At the transition-state theory on PBEsol with r2SCAN+rVV10's prefactor level, Ti/Ru(0001) (single adatom, 3% biaxial compression) (remark: not checked against measurements) shows a k_hop per path along the easiest direction (T = 25 °C) of 2.7e+06 s⁻¹, a k_hop per path along the easiest direction (T = 100 °C) of 4.6e+07 s⁻¹, a k_hop per path along the easiest direction (T = 250 °C) of 1.1e+09 s⁻¹ and a k_hop per path along the easiest direction (T = 400 °C) of 6.8e+09 s⁻¹.